## β-Si3N4(0001) with 6.0 Cl and 6.0 NH per nm², reaction Cl* + Hf(NEtMe)4 → NEtMe* + HfCl(NEtMe)3 (Hf(NEtMe)4 = tetrakis(ethylmethylamido)hafnium), 1.50 nm² cell, gas at 10 Pa
transition-state theory on HSE06-D3(BJ)//r2SCAN+rVV10 results
remark: r2SCAN+rVV10 missed its lab check on sticking probabilities
log10 of the net rate per site in s⁻¹, ignoring competing reactions (150 °C): -28.6
log10 of the net rate per site in s⁻¹, ignoring competing reactions (250 °C): -24.4
log10 of the net rate per site in s⁻¹, ignoring competing reactions (350 °C): -21.5
log10 of the net rate per site in s⁻¹, ignoring competing reactions (450 °C): -19.4

## amorphous HfO2 with 6.7 OH per nm², reaction [C8H11O2Si]* + HfCp(NMe2)3 → NMe2* + [C8H11O2Si]Hf(C5H5)(NMe2)2* (HfCp(NMe2)3 = (cyclopentadienyl)tris(dimethylamido)hafnium) at a full inhibitor layer of trimethoxy(phenyl)silane (bound by SiPh(OMe)3 + H* → SiC8H11O2* + CH4O; 2.5 per nm²), 1.19 nm² cell, gas at 10 Pa
transition-state theory on ωB97M-V//r2SCAN+rVV10 results
remark: not checked against measurements; from a constrained structure, not a true saddle; one patch of a glass that a learned potential made; the final products' energy is unknown; with estimated vibrations
log10 of the net rate per site in s⁻¹, ignoring competing reactions (150 °C): -42.1
log10 of the net rate per site in s⁻¹, ignoring competing reactions (250 °C): -35.4
log10 of the net rate per site in s⁻¹, ignoring competing reactions (350 °C): -30.9

## amorphous MoO₃ with an OH density of 4.1 nm⁻², as a model of native Mo oxide, reaction C6H11O* + H2 → C6H12O + H* at a full inhibitor layer of 3-hexyne (bound by hexyne + H* → C6H11*; 2.7 per nm²), 1.46 nm² cell, gas at 10 Pa
transition-state theory on r2SCAN+rVV10 results
remark: this method missed its lab check on layers' densities and losses; one patch of a glass that a learned potential made; the loss may only thin the layer; with estimated vibrations
log10 of the net rate per site in s⁻¹, ignoring competing reactions (150 °C): -22.1
log10 of the net rate per site in s⁻¹, ignoring competing reactions (250 °C): -17.2
log10 of the net rate per site in s⁻¹, ignoring competing reactions (350 °C): -13.9
log10 of the net rate per site in s⁻¹, ignoring competing reactions (450 °C): -11.5

## clean Ru(0001), reaction HfCl4 → HfCl3* + Cl* at a full inhibitor layer of acetone (bound by acetone → C3H5O* + ½ H2; 4.4 per nm²), less one molecule per cell,, 1.57 nm² cell, gas at 10 Pa
transition-state theory on rev-vdW-DF2//r2SCAN+rVV10 results
remark: not checked against measurements; from a constrained structure, not a true saddle; the inhibitors move aside, over an unknown barrier; the product can fall back, so it assumes a further step that takes 1 s; with estimated vibrations
log10 of the net rate per site in s⁻¹, ignoring competing reactions (150 °C): 1.6
log10 of the net rate per site in s⁻¹, ignoring competing reactions (250 °C): -1.2
log10 of the net rate per site in s⁻¹, ignoring competing reactions (350 °C): -3.1

## non-crystalline SiO₂ with 4.1 surface OH groups per square nanometer, reaction [C4H10O3P]* + Mo(PhEt)2 → [C4H10O3P]Mo(PhEt)* + PhEt (Mo(PhEt)2 = bis(ethylbenzene)molybdenum) at a full inhibitor layer of butylphosphonic acid (bound by BuPO3H2 + OH* → PC4H10O3* + H2O; 3.4 per nm²), less one molecule per cell,, 1.45 nm² cell, gas at 10 Pa
transition-state theory on optB88-vdW//r2SCAN+rVV10 results
remark: not checked against measurements; no saddle was found; one patch of a glass that a learned potential made; the products lie above the transition state; the slab has a lower form; with estimated vibrations
log10 of the net rate per site in s⁻¹, ignoring competing reactions (150 °C): -22.8
log10 of the net rate per site in s⁻¹, ignoring competing reactions (350 °C): -13.9

## clean Cu(111), reaction C2F3O2* + H2 → CF3COOH + H* at a full inhibitor layer of CF3COOH (bound by CF3COOH → C2O2F3* + ½ H2; 6.1 per nm²), 1.48 nm² cell, gas at 10 Pa
transition-state theory on optB88-vdW//r2SCAN+rVV10 results
remark: r2SCAN+rVV10 missed its lab check on layers' densities and losses
log10 of the net rate per site in s⁻¹, ignoring competing reactions (150 °C): -6.7
log10 of the net rate per site in s⁻¹, ignoring competing reactions (250 °C): -4.9
log10 of the net rate per site in s⁻¹, ignoring competing reactions (350 °C): -3.7
log10 of the net rate per site in s⁻¹, ignoring competing reactions (450 °C): -2.8

## Si(110), with one H on each top Si atom, reaction Ru(dmbd)(CO)3 → Ru(dmbd)(CO)2* + CO (Ru(dmbd)(CO)3 = tricarbonyl(2,3-dimethylbutadiene)ruthenium), 1.25 nm² cell, gas at 10 Pa
transition-state theory on r2SCAN+rVV10 results
remark: this method missed its lab check on sticking probabilities
log10 of the net rate per site in s⁻¹, ignoring competing reactions (150 °C): -15.1
log10 of the net rate per site in s⁻¹, ignoring competing reactions (250 °C): -12.3
log10 of the net rate per site in s⁻¹, ignoring competing reactions (350 °C): -10.4
log10 of the net rate per site in s⁻¹, ignoring competing reactions (450 °C): -9.0

## clean W(110), reaction [C4H9S]* + Al(iBu)3 → iBu* + [C4H9S]Al(iBu)2 (Al(iBu)3 = triisobutylaluminium) at a full inhibitor layer of butanethiol (bound by BuSH → C4H9S* + ½ H2; 6.1 per nm²), 1.48 nm² cell, gas at 10 Pa
transition-state theory on r2SCAN+rVV10 results
remark: not checked against measurements; an inhibitor lifts off the surface, over an unknown barrier; from a constrained structure, not a true saddle; the final products' energy is unknown; with estimated vibrations
log10 of the net rate per site in s⁻¹, ignoring competing reactions (150 °C): -67.0
log10 of the net rate per site in s⁻¹, ignoring competing reactions (250 °C): -54.9
log10 of the net rate per site in s⁻¹, ignoring competing reactions (350 °C): -46.7

## amorphous Al2O3 with 7.2 OH per nm², reaction O-H* + MoO2(acac)2 → O-MoO2(acac)* + Hacac (MoO2(acac)2 = bis(acetylacetonato)dioxomolybdenum) at a full inhibitor layer of acetylacetone (enol) (bound by Hacac + OH* → C5H7O2* + H2O; 3.6 per nm²), less one molecule per cell,, 1.11 nm² cell, gas at 10 Pa
transition-state theory on HSE06-D3(BJ)//r2SCAN+rVV10 results
remark: not checked against measurements; crowded by its periodic images; from a constrained structure, not a true saddle; one patch of a glass that a learned potential made; the inhibitors move aside, over an unknown barrier; the slab has a lower form; the top may be a constrained point on the way into the layer; with estimated vibrations
log10 of the net rate per site in s⁻¹, ignoring competing reactions (150 °C): -6.2
log10 of the net rate per site in s⁻¹, ignoring competing reactions (250 °C): -5.9
log10 of the net rate per site in s⁻¹, ignoring competing reactions (350 °C): -5.7

## bare Mo(110), reaction Si(OH)(OtBu)3 → Si(OH)(OtBu)2* + OtBu* (Si(OH)(OtBu)3 = tris(tert-butoxy)(hydroxy)silane) at a full inhibitor layer of (dimethylamino)trimethylsilane (bound by SiMe3(NMe2) → SiC5H14N* + ½ H2; 2.0 per nm²), 1.54 nm² cell, gas at 10 Pa
transition-state theory on optB88-vdW//r2SCAN+rVV10 results
remark: not checked against measurements; a higher saddle may lie on the way; a product has no bond to the surface, and might desorb; from a constrained structure, not a true saddle; other bonds change too; the inhibitors move aside, over an unknown barrier; the product can fall back, so it assumes a further step that takes 1 s; with estimated vibrations
log10 of the net rate per site in s⁻¹, ignoring competing reactions (150 °C): -36.5
log10 of the net rate per site in s⁻¹, ignoring competing reactions (250 °C): -32.7
log10 of the net rate per site in s⁻¹, ignoring competing reactions (350 °C): -30.1

## clean Pt(111), reaction Ru(tmm)(CO)3 → C7H5O3Ru* + H* (by C-H scission; Ru(tmm)(CO)3 = tricarbonyl(trimethylenemethane)ruthenium) at a full inhibitor layer of 3-hexyne (bound by hexyne → C6H9* + ½ H2; 3.0 per nm²), less one molecule per cell,, 1.67 nm² cell, gas at 10 Pa
transition-state theory on rev-vdW-DF2//r2SCAN+rVV10 results
remark: not checked against measurements; assumes that the H is carried off; with estimated vibrations
log10 of the net rate per site in s⁻¹, ignoring competing reactions (150 °C): -5.7
log10 of the net rate per site in s⁻¹, ignoring competing reactions (250 °C): -5.0
log10 of the net rate per site in s⁻¹, ignoring competing reactions (350 °C): -4.5

## clean (110) surface of NiAl, reaction Ru(tmm)(CO)3 → Ru(CO)3* + tmm* (Ru(tmm)(CO)3 = tricarbonyl(trimethylenemethane)ruthenium), 0.92 nm² cell, gas at 10 Pa
transition-state theory on rev-vdW-DF2//r2SCAN+rVV10 results
remark: this method missed its lab check on sticking probabilities; a higher saddle may lie on the way; the adsorbed molecule has a nearly broken bond; the product can fall back, so it assumes a further step that takes 1 s; the saddle covers only part of the step; the saddle may be that of another motion
log10 of the net rate per site in s⁻¹, ignoring competing reactions (150 °C): 4.2
log10 of the net rate per site in s⁻¹, ignoring competing reactions (250 °C): 2.4
log10 of the net rate per site in s⁻¹, ignoring competing reactions (350 °C): 0.0
log10 of the net rate per site in s⁻¹, ignoring competing reactions (450 °C): -1.8

## O-covered TiN(111) (1 ML O in the sites the next N layer would occupy), 1/3 of the O carrying H, reaction O-[C6H11]* + Hf(NMe2)4 → O-Hf(NMe2)3* + [C6H11]NMe2 (Hf(NMe2)4 = tetrakis(dimethylamido)hafnium) at a full inhibitor layer of 3-hexyne (bound by hexyne + H* → C6H11*; 3.1 per nm²), less one molecule per cell,, 1.62 nm² cell, gas at 10 Pa
transition-state theory on r2SCAN+rVV10 results
remark: not checked against measurements; a surface atom is drawn up, over an unknown barrier; from a constrained structure, not a true saddle; other bonds change too; the final products' energy is unknown; with estimated vibrations
log10 of the net rate per site in s⁻¹, ignoring competing reactions (150 °C): -39.0
log10 of the net rate per site in s⁻¹, ignoring competing reactions (250 °C): -32.6
log10 of the net rate per site in s⁻¹, ignoring competing reactions (350 °C): -28.2

## clean Co(0001), reaction Ru(tmm)(CO)3 → Ru(tmm)(CO)2* + CO* (Ru(tmm)(CO)3 = tricarbonyl(trimethylenemethane)ruthenium) at a full inhibitor layer of butanal (bound by butanal → C4H7O* + ½ H2; 6.1 per nm²), 1.47 nm² cell, gas at 10 Pa
transition-state theory on r2SCAN+rVV10 results
remark: not checked against measurements; from a constrained structure, not a true saddle; the final products' energy is unknown; the inhibitors move aside, over an unknown barrier; with estimated vibrations
log10 of the net rate per site in s⁻¹, ignoring competing reactions (150 °C): -73.0
log10 of the net rate per site in s⁻¹, ignoring competing reactions (250 °C): -59.3
log10 of the net rate per site in s⁻¹, ignoring competing reactions (350 °C): -49.9

## clean C54-TiSi₂(001), reaction Hf(NMe2)4 → C8H23HfN4* + H* (by C-H scission; Hf(NMe2)4 = tetrakis(dimethylamido)hafnium) at a full inhibitor layer of (dimethylamino)trimethylsilane (bound by SiMe3(NMe2) → SiC3H9* + C2H6N*; 1.3 per nm²), 1.57 nm² cell, gas at 10 Pa
transition-state theory on r2SCAN+rVV10 results
remark: not checked against measurements; assumes that the H is carried off; the slab has a lower form; with estimated vibrations
log10 of the net rate per site in s⁻¹, ignoring competing reactions (150 °C): -10.6
log10 of the net rate per site in s⁻¹, ignoring competing reactions (250 °C): -10.0
log10 of the net rate per site in s⁻¹, ignoring competing reactions (350 °C): -9.5

## bare Rh(111), reaction [C6H5N]H* + Ru(EtCp)2 → [C6H5N]Ru(EtCp)* + EtCpH (Ru(EtCp)2 = bis(ethylcyclopentadienyl)ruthenium) at a full inhibitor layer of aniline (bound by aniline → C6H6N* + ½ H2; 3.0 per nm²), less one molecule per cell,, 0.99 nm² cell, gas at 10 Pa
transition-state theory on optB88-vdW//r2SCAN+rVV10 results
remark: not checked against measurements; an unconfirmed saddle; its electronic state is in doubt; r2SCAN+rVV10's magnetism here may be an artefact; the separated products may be too high; with estimated vibrations
log10 of the net rate per site in s⁻¹, ignoring competing reactions (150 °C): -12.1
log10 of the net rate per site in s⁻¹, ignoring competing reactions (250 °C): -10.0
log10 of the net rate per site in s⁻¹, ignoring competing reactions (350 °C): -8.6